DFT results

crystal & symmetry & method & E$_{rel}$ (reference: Imm2 ordering, 33% unlike pairs) [meV atom⁻¹] \\
\hline
Sc$_2$HfZr$_3$Al$_6$ & P1, #1 & PET-MAD-S 1.6 (machine-learned potential) & -2.352 \\